We ran r2SCAN+rVV10 on antipolar orthorhombic (Pbca) Hf0.5Zr0.5O2 with C on 1.56% of the anion sites and compensating vacancies on 1.56% of the O sites (stress-free, one quasi-random Hf16Zr16CO62 cell) and found that its Bader charge of Hf (average) is 2.71 e, its Bader charge of Zr (average) is 2.67 e, its Bader charge of O (average) is -1.36 e and its Bader charge of C (average) is -1.92 e.